First-principles data

| Crystal | System | Theory | Remark | Result |
|---|---|---|---|---|
| a Si vacancy near the interface of SiO2 on 4H-SiC(11-20) | 3.8 Å into the 4H-SiC from interface 2, at a site bonded to 4 C | HSE06 | one site in one model; the defect moves or rebonds away from this site | net spin moment (charge state +2) 0.00 μB; shortest distance across the vacancy, C-C (charge state +2) 1.51 Å |
| complex of hydrogen with silicon-site indium close to where SiO2 meets (001)-oriented Si | 3.6 Å into the Si from interface 1 | HSE06 | one site in one model | net spin moment (charge state 0) 0.00 μB |
| V_O + Cl near the interface of a-SiO2 on a-InGaZnO4 | 1.6 Å into the amorphous SiO2 from interface 1 | HSE06 | one site in one model | net spin moment (charge state +1) 0.00 μB; length of the Cl atom's shortest bond, to Si (charge state +1) 2.044 Å; intrinsic atomic orbital (IAO) charge of the Cl atom (charge state +1) -0.27 e |
| H_i near the a-Al2O3/a-InGaZn4O7 interface | 4.5 Å into the amorphous Al2O3 from interface 1, bonded to 1 O at charge +1, bonded to 2 Al at charge -1 | HSE06 | one site in one model | net spin moment (charge state 0) 1 μB; intrinsic atomic orbital (IAO) charge of the H atom (charge state 0) 0.07 e; largest Hirshfeld spin of one atom, on H (charge state 0) 0.61 μB |